Computed values

As substituting for Te (site 2 of 6) in Be3CdZn2Te6 (P3m1) (1 in 24) was studied in r2SCAN+rVV10 (remark: doubtful: it includes the strain energy of another functional's geometry), where its substitution energy equals 0.93 eV.